ωB97X-D3(BJ) run on gas-phase ligand-exchange reaction TaH2F3 + SiH4 → TaH3F2 + SiH3F finished: Ta-H distance (new bond, first product) = 1.73 Å, Mayer bond order (MBO) of the newly formed Ta–H bond in the first product = 0.96, Hirshfeld stockholder charge on the first product's tantalum atom = 0.73 e, newly formed Si–F bond distance in product 2 = 1.61 Å, Mayer bond order of the second product's new silicon–fluorine bond = 1.06, Hirshfeld partial charge q(Si) in the second product = 0.43 e
HISS run on In on Al's site near the interface of amorphous Al2O3 on amorphous InGaZnO4, 2.0 Å into the amorphous Al2O3 from interface 2, at a site bonded to 4 O, Fermi level at the VBM of amorphous InGaZnO4, against tetragonal In and fcc Al (remark: one site in one model; a hybrid's energy for a metal is a doubtful reference; not checked against measurements) finished: defect formation energy E_f for q = 0 = 5.19 eV
r2SCAN+rVV10 run on one HF molecule on a free-standing h-BN monolayer with a pore of four hexagons fused like pyrene (16 atoms removed), each of the 10 pore-edge atoms saturated by one H, the relaxed defect's two sides differ, and one is called the upper (remark: r2SCAN+rVV10 missed its lab check on the few such cases measured) finished: adsorption energy (in its physisorption well on the way out below, negative if bound) = -0.299 eV, adsorption energy (in its physisorption well on the upper side on the way in, negative if bound) = -0.259 eV, barrier to pass through the sheet from its deepest physisorption well = 0.093 eV
HSE06 run on near-interfacial oxygen vacancy in the HfO2/Ge(001) system, 1.1 Å into the amorphous HfO2 from interface 2, the lower (001) face of Ge against HfO2, at a site bonded to 1 Ge + 1 Hf (remark: one site in one model) finished: net spin moment of the cell at charge -2 = 0.00 μB, shortest interatomic distance across the vacant site, Ge-Hf, for charge state q = -2 = 3.31 Å
ωB97M-V//ωB97X-D3(BJ) run on gas-phase conversion of MoO2Cl2 to MoO2(CH3S)Cl via protonolysis by CH3SH with release of HCl finished: ratio of the Eckart tunneling-corrected to the uncorrected rate constant for the highest TS at 100 °C = 1.1, ratio of the Eckart tunneling-corrected to the uncorrected rate constant for the highest TS at 200 °C = 1.1, ratio of the Eckart tunneling-corrected to the uncorrected rate constant for the highest TS at 300 °C = 1, ratio of the Eckart tunneling-corrected to the uncorrected rate constant for the highest TS at 400 °C = 1
HSE06 ΔSCF on r2SCAN+rVV10 geometries run on clean MgO(100), C atom (bonded to 3 H and C; one of 4 alike) of intact adsorbed Si(OEt)4, coverage 0.71 per nm² (remark: not checked against measurements) finished: shift in C 1s core-electron binding energy from that of C bonded to 3 H and C in gas-phase Si(OEt)4 = -0.78 eV
rev-vdW-DF2 run on SiH3N(C(CH3)(NCH(CH3)2))(CH(CH3)2) adsorbed on Ni/Si-terminated NiSi(010) (axes b < a < c) (remark: a lower, chelated state may have been missed) finished: smallest bond length between C of the adsorbate and Si of the surface = 2.08 Å, smallest bond length between N of the adsorbate and Si of the surface = 1.75 Å, smallest bond length between Si of the adsorbate and Ni of the surface = 2.27 Å, smallest bond length between H of the adsorbate and Ni of the surface = 1.57 Å, maximum C-C bond length within the adsorbate = 1.54 Å, longest intra-adsorbate C-N bond length = 1.49 Å
HSE06 run on rutile (titanium dioxide), Ni-for-Ti substitution (NiTi), charge +2, spin 1, about Cs symmetry, nucleus: Ni with 6 O at 1.85 to 1.87 Å, part of the defect, 1.86 Å from the atom with the most spin (remark: not checked against measurements; a lower, rearranged state exists; the ground state is unsure; the sign means little, as η is near 1) finished: ⁶¹Ni quadrupole coupling constant = -3.23 MHz, η = 0.92
PBEsol run on Cl replacing Co at the Σ = 9 (221)[1-10] symmetrical tilt grain boundary in C1 (fluorite) CoSi2, 0.79 solute atoms per nm² (remark: not checked against measurements; the solute's site lies off the boundary plane) finished: E_seg at the most stable site vs. the same site type in bulk CoSi2 (negative if bound) = -0.07 eV
r2SCAN ΔSCF on r2SCAN+rVV10 geometries run on W(110) (clean surface), C atom (bonded to 2 H, N and C, and to W of the surface) of intact adsorbed Hf(NEtMe)4, coverage 0.67 per nm² (remark: not checked against measurements) finished: core-level C 1s binding-energy shift (relative to C bonded to 2 H, N and C in gaseous Hf(NEtMe)4, after adding the adsorbate-free surface's work function) = -0.33 eV, initial-state part of the C 1s shift (relative to C bonded to 2 H, N and C in gaseous Hf(NEtMe)4, after adding the adsorbate-free surface's work function) = 2.39 eV, final-state (screening) part of the C 1s shift (relative to C bonded to 2 H, N and C in gaseous Hf(NEtMe)4, after adding the adsorbate-free surface's work function) = -2.72 eV
r2SCAN molecular dynamics run on fluorinated monoclinic ZrO2(001), with 7.5 bridging F per nm², recoil ejection of Zr from the surface, kick along the outward normal to the Zr atom, which has 4 Zr-O and 2 Zr-F bonds to the surface and lies 1.14 Å below the highest atom, 1.07 nm² cell at 0 K, one trajectory after a recoil of 13.94 eV, the departing fragment being the kicked atoms with any ligands that hung on them, less any that have broken away finished: surface-ward force on the departing fragment at 141.26 fs = 2.88 eV/Å, surface-ward force on the departing fragment at 186.18 fs = 2.36 eV/Å, surface-ward force on the departing fragment at 235.54 fs = -0.44 eV/Å
r2SCAN+rVV10 run on hydroxylated (-111)-oriented monoclinic HfO2 surface with 2.3 × 10¹⁴ terminal and 2.3 × 10¹⁴ bridging OH per cm², band of the antisymmetric Mo-O stretch of O bonded to Hf and Mo (the higher in wavenumber of 2 such; 2 modes per cell) at the reacting site after the step O-H* + O-MoO2Cl* → (O)2MoO2* + HCl (earlier: MoO2Cl2 binds at O-H and loses Cl as HCl), 1.3 nm² cell (remark: not checked against measurements; other bonds also changed, which the equation doesn't show; the product may have lower forms) finished: infrared intensity per cell for polarization perpendicular to the surface = 4.6 km/mol
DD-RSH-CAM run on monoclinic BiSbTe3 (P2/m), Co-for-Bi substitution (CoBi), an ordered alloy (remark: this charge state isn't settled) finished: nearest-neighbor Co-Te distance (charge state -1) = 2.84 Å, off-center displacement of Co (charge state -1) = 0.08 Å
HSE06+D3(BJ) run on near-interface V_Mo in a-SiO2/1L MoS2, 3.1 Å into the monolayer MoS2 from interface 1, at a site bonded to 6 S (remark: one site in one model; the carrier is trapped on other atoms nearby; this method missed its lab check) finished: isotropic 95Mo hyperfine splitting constant of the atom bearing the most spin density, in the -3 charge state = 30.6 MHz
r2SCAN ΔSCF on HSE06+D3(BJ) geometries run on 1L WSe2 covered by amorphous HfO2, Se atom (bonded to 3 W at 2.49 to 2.51 Å; 3.5 Å from the defect's centre; 1.4 Å into the monolayer WSe2 from the other interface) at a Se vacancy (charge -2; 1.6 Å into the monolayer WSe2 from the interface) in a stack (remark: atoms' shifts narrowly missed their lab check; one small model of the interface) finished: change in the same atom's Se 3d binding energy on introducing the defect = -0.89 eV
PBEsol run on cubic iron (Im-3m), in shear on (123) along [11-1], other stresses relaxed (remark: this method missed its lab check; functionals differ widely for this metal) finished: τ_ideal (true shear stress, first peak) = 11.7 GPa, ratio of ideal shear strength to shear modulus = 0.131
r2SCAN run on interstitial Si near the interface of HfO2/SiO2 on Si(001), 2.6 Å into the amorphous SiO2 from interface 1, the upper (001) face of Si against SiO2, bonded to 2 O at charge +2, bonded to 1 O + 2 Si at charge -2 (remark: one site in one model; one charge is only metastable; includes a wider rearrangement of the stack; the defect moves or rebonds away from this site; the same calculation in HSE06 missed its lab check) finished: thermodynamic transition level ε(+1/0) relative to the Si valence band maximum = -0.80 eV, thermodynamic transition level ε(0/-1) relative to the Si valence band maximum = 0.94 eV
rev-vdW-DF2 run on reaction Si3H8* → SiH3SiHSiH3* + H* on Ni-terminated δ-Ni2Si(100) (axes b < a < c) precovered with 13.4 Si per nm², 1.05 nm² cell (remark: this method missed its lab check on clean surfaces' barriers; the surface itself rearranges) finished: reverse barrier referenced to the products adsorbed separately = 1.87 eV
r2SCAN run on amorphous ternary oxide containing gallium and zinc in a mole ratio of 2 to 1, Zn atom (bonded to 4 O; to 3 O without the defect; 3.93 Å from the defect) at an O vacancy holding one H (charge +1; as H on metal; the missing O was bonded to 2 Ga and 1 Zn; nearest metals Ga at 1.7 Å, Zn at 3.0 Å, Ga at 3.0 Å, Ga at 3.2 Å and Ga at 3.5 Å) (remark: not checked against measurements; a learned potential made the glass; includes a lasting rearrangement of the glass; without the cell's charged background, about 0.2 eV higher per unit of positive charge; with the core hole its sign may differ) finished: initial-state Zn 1s binding energy relative to the average for zinc in the defect-free film = 0.01 eV, initial-state zinc 1s core-electron binding energy minus that of the same atom without the defect = -0.33 eV
PBE0-D3(BJ) on r2SCAN+rVV10 geometries run on amorphous GeSe2, reaction Ge-Se + NH3 → Ge-NH2 + H-Se of one molecule with one Ge-Se bond, at one 2.4 Å bond picked for a low product, with the attacked Ge bonded to 4 Se, and the leaving Se to 1 Se and 1 Ge at an angle of 108° to the bond (remark: the same calculation in r2SCAN+rVV10 missed its lab check on reaction energies; a learned potential made the glass) finished: reaction energy relative to the gas-phase molecule and the pristine glass (negative = exothermic) = 0.00 eV
optB88-vdW//rev-vdW-DF2 run on Cu(cyclo[CCHCHCHCH]) adsorbed on Al/Cu-terminated η2-CuAl(001) (axes b < c < a) (remark: the same calculation in rev-vdW-DF2 missed its lab check) finished: E_form (ref. Cu(s), CH4(g), H2(g)) = 5.56 eV
HSE06 run on a-HfO2/a-InGaZnO4 stack, In atom (bonded to 5 O at 2.03 to 2.29 Å; 2.7 Å from the defect's centre; 1.3 Å into the amorphous InGaZnO4 from the interface) at an O vacancy (charge +2; 2.4 Å into the amorphous InGaZnO4 from the interface) in a stack (remark: one small model of the interface; includes a wider rearrangement of the stack; atoms move off their sites) finished: ground-state IAO charge of In = 1.17 e
r2SCAN on HSE06 geometries run on zincite (zinc oxide), Os-for-Zn substitution (OsZn), charge +1, spin 3/2, about Cs symmetry, nucleus: Zn with 4 O at 1.92 to 2.07 Å, 2.96 Å from the atom with the most spin, mean of 2 alike (remark: the ground state is unsure; the isotropic part lacks core polarization) finished: isotropic part of the zinc-67 hyperfine coupling = 5.05 MHz, axial hyperfine parameter b(⁶⁷Zn) (where A∥ = a + 2b) = 0.16 MHz
ωB97M-V//ωB97X-D3(BJ) run on gas-phase dissociation SbCl2(NEt2)⁻ → SbCl(NEt2)⁻ + Cl (remark: not checked against measurements) finished: fragmentation energy at 0 K = 3.42 eV
r2SCAN run on amorphous In-Ga-Zn oxide (In:Ga:Zn = 1:1:2), O atom (bonded to 3 In and 1 Zn; 3.77 Å from the defect) at interstitial H (charge +1; as a hydroxyl; nearest metals Ga at 2.5 Å, Zn at 2.6 Å, Ga at 2.7 Å, In at 2.7 Å and In at 2.8 Å) (remark: such values missed their lab check; a learned potential made the glass; includes a lasting rearrangement of the glass) finished: ¹⁷O quadrupolar coupling constant C_Q = -2.26 MHz, quadrupole asymmetry parameter η = 0.58
r2SCAN+rVV10//rev-vdW-DF2 run on the reaction TiF2* → TiF* + F* on Al-terminated Al3Ti(110) precovered with 10.7 C per nm², 1.4 nm² cell (remark: the same calculation in rev-vdW-DF2 missed its lab check on clean surfaces' barriers; the surface itself rearranges; the layer rearranges into a lower form than its reference; an adsorbed state may be short-lived; the layer has a lower arrangement that the search missed; the saddle has no imaginary mode on a rigid slab; counts from the reactant's rearranged layer; the top may be too high, as its layer is in a higher form than the reactant's; may include a further rebuilding of the surface; the saddle is mainly another motion than the bond's breaking) finished: reaction barrier measured from the adsorbed reactant = 0.77 eV
r2SCAN-D4//ωB97X-D3(BJ) run on product complex of the gas-phase reaction Mo(N(CH3)2)4 + SiH2Cl2 → Mo(N(CH3)2)3(SiHCl2) + HN(CH3)2 (silylation), singlet (remark: not checked against measurements) finished: H − H(separated reactants) at 298 K = -18.2 kJ/mol
HSE06 run on monoclinic Al7BN8 (Cm), Ru-for-Al substitution (RuAl), an ordered alloy, on the 4b site with 4 N neighbours at a mean 1.90 Å (remark: less sure for a partly filled d or f shell; the host's gap may be too narrow) finished: charge-state transition level (0/−) referenced to the VBM = 3.12 eV, charge-state transition level (0/−) under the CBM = 1.93 eV, charge-state transition level (−/2−) referenced to the VBM = 4.02 eV, charge-state transition level (−/2−) under the CBM = 1.02 eV, charge-state transition level (2−/3−) referenced to the VBM = 4.29 eV, charge-state transition level (2−/3−) under the CBM = 0.76 eV
LAK on r2SCAN geometries run on amorphous ternary oxide containing indium and gallium in a mole ratio of 1 to 5, Ga atom (with a share of the trapped electrons; neighbours O at 1.90, 1.96 and 2.08 Å; nearest metal In at 2.66 Å; 1.69 Å from the defect) at an O vacancy holding one H (charge -1; as H on metal; the missing O was bonded to 1 In and 2 Ga; nearest metals Ga at 1.7 Å, In at 1.9 Å, Ga at 2.1 Å, Ga at 3.1 Å and Ga at 3.6 Å) (remark: such values missed their lab check; a learned potential made the glass; metals trap two of the electrons, and in HSE06 such forms are almost never as stable as charge +1) finished: ⁷¹Ga quadrupolar coupling constant C_Q = -39.4 MHz, quadrupole asymmetry parameter η = 0.41
r2SCAN+rVV10 run on H-covered 4H-SiC(11-20), reaction SiH2Cl2(g) + H* → SiH2Cl* + HCl(g) (exchange with a surface group; the molecule's Si atom gives one of its own H atoms to the leaving group, and takes the surface's) at a surface Si atom, 1.07 nm² cell finished: Δμz per cell (z outward, surface after the step minus surface before, any gaseous product removed) = -0.21 e Å
LAK on r2SCAN geometries run on amorphous ternary oxide containing gallium and zinc in a mole ratio of 1 to 2, O atom (bonded to 1 Ga and 2 Zn; 2.54 Å from the defect) at an O vacancy holding two H (charge 0; as two H on metals; the missing O was bonded to 1 Ga and 3 Zn; nearest metals Ga at 1.7 Å, Zn at 2.2 Å, Zn at 2.4 Å, Zn at 2.5 Å and Zn at 3.3 Å) (remark: such values missed their lab check; a learned potential made the glass; includes a lasting rearrangement of the glass) finished: ¹⁷O quadrupolar coupling constant C_Q = 4.41 MHz
HSE06-D3(BJ)//r2SCAN+rVV10 run on hydroxylated α-Al2O3(0001), with 15.3 bridging OH per nm², reaction O-H* + ZnMe2 → O-ZnMe* + CH4 (first ligand exchange), 1.37 nm² cell (remark: r2SCAN+rVV10 missed its lab check on barriers) finished: energy barrier relative to the adsorbed reactants = 0.81 eV, barrier height measured from the separated reactants = 0.01 eV, reverse barrier from the adsorbed products = 1.62 eV, effective activation barrier E_eff (maximum height of any state above any preceding state, desorption included) = 0.81 eV